First-principles data

We ran PBEsol on Al₂LuNi (001) in Cmcm (t_film = 16.9 Å) and found that its work function φ is 4.04 eV.
When a (100) film of TaRuRhGe (about 8 Å thick) is calculated with vdW-DF-C09, the calculated band gap Eg is 0.00 eV.